DFT results

O-site Cl in amorphous Ga-Zn mixed oxide ([Ga]:[Zn] = 1:1) (at an O site originally bonded to Ga at 1.84 Å, Ga at 1.86 Å, Zn at 1.94 Å, Fermi level at the conduction band minimum, against ½Cl2 and ½O2) was studied in r2SCAN (remark: a learned potential made the glass; not checked against measurements; one site in one model), where its defect formation energy, q = +1 equals 2.12 eV.
Within optB88-vdW//rev-vdW-DF2, MoCp(CO)(NO) adsorbed on Mo(111) (remark: the same calculation in rev-vdW-DF2 missed its lab check) is found to have a ΔE_f (vs. Mo(s), CH4(g), H2O(g), NH3(g), H2(g)) of 5.13 eV.
Within RPBE//rev-vdW-DF2, Rh(CH3)(PF3)2 adsorbed on Rh(211) (remark: the same calculation in rev-vdW-DF2 missed its lab check; some starts fell apart, so it may be short-lived) is found to have a ΔE_f (vs. Rh(s), CH4(g), HF(g), PH3(g), H2(g)) of -2.45 eV.
Within HSE06, F_O in amorphous In-Ga-Zn-O (In:Ga:Zn = 2:2:1) (at an O site originally bonded to Ga at 1.88 Å, Ga at 1.93 Å, In at 2.13 Å, Fermi level at the conduction band minimum, against ½F2 and ½O2) (remark: a learned potential made the glass; not checked against measurements; one site in one model) is found to have a defect formation energy, q = +1 of -0.49 eV and a defect formation energy, q = -1 of 0.75 eV.
an O vacancy near the interface of amorphous Al2O3 on amorphous InGaZn4O7 (3.0 Å into the amorphous Al2O3 from interface 1, at a site bonded to 3 Al, Fermi level at the VBM of amorphous InGaZn4O7, against O2 molecules) was studied in r2SCAN (remark: one site in one model; the defect moves or rebonds away from this site; not converged with the cell's size; a lower structure may be missing; not checked against measurements), where its formation energy (q = +2) equals 1.32 eV.
Hf/N-terminated HfN(100) with adsorbed Hf(HCl)(NH) was studied in rev-vdW-DF2 (remark: this method missed its lab check; the program warned about an electronic state; some starts fell apart, so it may be short-lived), where its reaction energy to form it from solid hafnium and gaseous HCl, NH3 and H2 equals -0.04 eV.
interstitial O near the interface of amorphous Al2O3 on amorphous InGaZnO4 (2.3 Å into the amorphous InGaZnO4 from interface 1, bonded to 2 O at charge +2, bonded to 2 Ga + 1 Zn at charge -2, Fermi level at the VBM of amorphous InGaZnO4, against O2 molecules) was studied in HSE06 (remark: one site in one model; includes a wider rearrangement of the stack; not checked against measurements), where its formation energy (q = +2) equals -1.16 eV.
Within HSE06, interstitial hydrogen in amorphous indium gallium zinc oxide (In:Ga:Zn = 2:1:3) (mean over 5 sites with 1 In + 1 Ga + 1 Zn around the hydroxyl's O, Fermi level at the conduction band minimum, against ½H2) (remark: a learned potential made the glass; not checked against measurements) is found to have a defect formation energy, q = +1 of -0.62 eV.
Within HSE06, interstitial hydrogen in amorphous InGaZnO4 (mean over 8 sites with 1 In + 1 Ga + 1 Zn around the hydroxyl's O, Fermi level at the conduction band minimum, against ½H2) (remark: a learned potential made the glass; not checked against measurements) is found to have a defect formation energy, q = +1 of -0.64 eV.
Within optB88-vdW//rev-vdW-DF2, Ti(CH3CH(CH3)O)3(CH3C(CH3)O) adsorbed on N/Ti-terminated TiN(100) (remark: the same calculation in rev-vdW-DF2 missed its lab check) is found to have a reaction energy to form it from solid titanium and gaseous CH4, H2O and H2 of 0.53 eV.
Within optB88-vdW//rev-vdW-DF2, adsorbed Mo(CO)3 on Si-terminated tetragonal MoSi2(112) (remark: the same calculation in rev-vdW-DF2 missed its lab check) is found to have a reaction energy to form it from solid molybdenum and gaseous CH4, H2O and H2 of 3.49 eV.
adsorbed CHNH on Si-terminated tetragonal WSi2(112) was studied in optB88-vdW//rev-vdW-DF2 (remark: the same calculation in rev-vdW-DF2 missed its lab check), where its formation energy (gas-phase references: CH4, NH3, H2) equals 1.34 eV.